| Formula | System | Functional | Remark | Isotropic ¹⁷O HFCC [MHz] | Anisotropic part b of the ¹⁷O hyperfine interaction (A∥ = a_iso + 2b) [MHz] |
|---|---|---|---|---|---|
| alpha-quartz SiO2 | F_O-H_i, charge +1, spin 1/2, about C1 symmetry, nucleus: O with 2 Si at 1.61 to 1.62 Å, 2.48 Å from the atom with the most spin | r2SCAN on HSE06 geometries | this charge is never the stable one; in a test radical the isotropic part was over 25% off the all-electron value | -16.0 | -3.04 |